Calculated properties

| crystal | system | theory | remark | highest filled level relative to the polar Pca21 film's (aligned at the anions) [eV] | lowest empty level relative to the polar Pca21 film's (aligned at the anions) [eV] |
|---|---|---|---|---|---|
| polar Pca2₁ phase of Hf<sub>0.5</sub>Zr<sub>0.5</sub>O<sub>2</sub> with 3.12 cat.% Ba and compensating vacancies on 1.56% of O sites | Zr<sub>16</sub>Hf<sub>15</sub>BaO<sub>63</sub> SQS supercell, one configuration, matched to the polar phase's (001) plane at 0% biaxial strain, own lowest-energy orientation | HSE06 on r²SCAN+rVV10 geometries | not checked against measurements | 0.00 | 0.00 |